[LAK] In2Al3BN6 (P3m1): computed band gap = 0.67 eV
[rSCAN] trigonal Co9TiTa2 (P-3m1): computed band gap = 0.00 eV